We ran r2SCAN+rVV10 shifted to the HSE06 gap on C$_9$H$_{11}$NO$_4$S (P2$_1$, No. 4) and found that its zero-frequency electronic refractive index is 1.70, its high-frequency dielectric constant is 2.87, its n at 589 nm is 1.73, its birefringence Δn at long wavelengths is 0.105, its 589 nm birefringence is 0.114 and its Abbe no. is 31. We ran r2SCAN shifted to the HSE06 gap on PrNHCl (P63mc) and found that its zero-frequency electronic refractive index is 1.98, its high-frequency dielectric constant is 3.93, its n at 589 nm is 2.03, its birefringence Δn at long wavelengths is 0.213, its 589 nm birefringence is 0.241 and its Abbe no. is 28.